We ran r2SCAN on C substituting for N (site 2 of 4) in Hf3Nb5N8 (Pmm2) (1 in 16) (remark: doubtful: it includes the strain energy of another functional's geometry) and found that its substitution energy E_sub is 1.48 eV. We ran rev-vdW-DF2 on Br substituting for Se (site 1 of 4) in MoSeTe (Pm) (1 in 8) and found that its substitution energy E_sub is -0.34 eV. When a gold-on-iron substitution in iron indium sulfide (I4₁/amd) (1 out of 4) is calculated with PET-OMat-S (machine-learned potential), the substitution energy E_sub is 0.49 eV. We ran PBE on a tungsten-on-titanium substitution in rock-salt titanium carbide (Fm3̄m) (1 out of 16) and found that its substitution energy E_sub is 0.90 eV. When a tantalum-on-vanadium substitution in CoFeVGe (F4̄3m) (1 out of 8) is calculated with PBE, the substitution energy E_sub is 0.17 eV. We ran r2SCAN+D3(BJ) on a niobium-on-titanium substitution in TiHf₂Se₆ (P3̄m1) (1 out of 4) (remark: doubtful: it includes the strain energy of another functional's geometry) and found that its substitution energy E_sub is 1.15 eV. We ran PBE on Ga substituting for Hf (site 1 of 2) in HfSeS (P3m1) (1 in 8) (remark: doubtful: it includes the strain energy of another functional's geometry) and found that its substitution energy E_sub is 4.19 eV. When an arsenic-on-silicon substitution in NiCo₃Si₈ (Pm3̄m) (1 out of 16) is calculated with rSCAN (remark: doubtful: it includes the strain energy of another functional's geometry), the substitution energy E_sub is 0.81 eV. We ran MACE-MPA-0 (machine-learned potential) on S substituting for N (next to 6 Sc) in Sc2InN3 (P-3m1) (1 in 12) and found that its substitution energy E_sub is 0.83 eV. When a tin-on-gallium substitution in CuAu-ordered In₀.₅Ga₀.₅P (1 out of 8) is calculated with PBEsol, the substitution energy E_sub is 1.45 eV. When a gallium-on-germanium substitution (site 1 of 2) in ordered Ge₁.₅Si₁.₅N₄ (C2) (1 out of 6) is calculated with PBE+D3(BJ) (remark: doubtful: it includes the strain energy of another functional's geometry), the substitution energy E_sub is 0.80 eV. We ran PET-OMat-S (machine-learned potential) on a gallium-on-silicon substitution (next to 3 C) in ordered Si₂.₅Ge₀.₅C₂ (Cm) (1 out of 15) and found that its substitution energy E_sub is 0.62 eV. When a phosphorus-on-silicon substitution (site 2 of 5) in GeSi₅ (C2/m) (1 out of 30) is calculated with PET-OMAD-S (machine-learned potential), the substitution energy E_sub is 0.07 eV. We ran PBEsol on a hydrogen-on-oxygen substitution in Os₂CsO₆ (I4₁/amd) (1 out of 24) and found that its substitution energy E_sub is 2.32 eV. When Ge substituting for Ga (site 2 of 2) in GaAlN2 (P3m1) (1 in 8) is calculated with PBEsol, the substitution energy E_sub is 2.47 eV. When a rhodium-on-ruthenium substitution in marcasite-type ruthenium diphosphide (1 out of 8) is calculated with PBE, the substitution energy E_sub is 0.19 eV. When a bromine-on-oxygen substitution (next to 1 Cd and 3 Mg) in ZnCdMgO₃ (P1) (1 out of 12) is calculated with WC (remark: doubtful: it includes the strain energy of another functional's geometry), the substitution energy E_sub is 2.84 eV. When a carbon-on-nitrogen substitution (site 4 of 4) in Ge₂HfN₄ (Cc) (1 out of 16) is calculated with MACE-MPA-0 (machine-learned potential), the substitution energy E_sub is 1.72 eV. We ran PBEsol on an antimony-on-tellurium substitution (site 2 of 3) in Zn₄Hg₂Se₃Te₃ (P3m1) (1 out of 9) and found that its substitution energy E_sub is 1.01 eV. We ran SevenNet-l3i5 (machine-learned potential) on As substituting for S (next to 3 W) in WMoS4 (P-6m2) (1 in 16) (remark: doubtful: it includes the strain energy of another functional's geometry) and found that its substitution energy E_sub is 1.51 eV. When Al substituting for In (next to 1 In and 3 Se) in In3GaTe2Se2 (P3m1) (1 in 12) is calculated with LDA, the substitution energy E_sub is -0.33 eV. We ran r2SCAN+D3(BJ) on P substituting for S in Hf2SSe3 (P-3m1) (1 in 6) and found that its substitution energy E_sub is 2.79 eV. We ran r2SCAN+D3(BJ)+SOC on a tin-on-aluminum substitution in Al₂Ru₄NbTi (R3̄m) (1 out of 8) (remark: doubtful: it includes the strain energy of another functional's geometry) and found that its substitution energy E_sub is 0.75 eV. We ran PBE on a calcium-on-strontium substitution in HfSr₂O₄ (Pbam) (1 out of 8) and found that its substitution energy E_sub is -0.28 eV.